Simulation summary

CaTi2O4-type magnesium chromite; r²SCAN+U and HSE06; maximum polar LO phonon wavenumber: 754 cm^-1
ordered BaAs0.5P0.5 (space group Cm, #8), T/K = 300; r²SCAN+rVV10; lattice contribution to the thermal conductivity along a within one grain of size 100 nm: 2.3 W m⁻¹ K⁻¹; lattice thermal conductivity κ_L of an individual 100 nm crystallite along the b axis: 2.4 W m⁻¹ K⁻¹; c-axis lattice thermal conductivity of a single 100 nm grain: 1.4 W m⁻¹ K⁻¹